r²SCAN predicts that AuPtCa2 in Amm2 (under uniaxial strain of +1.2% in the [100] direction) has a volume of 23.9 Å³ per atom.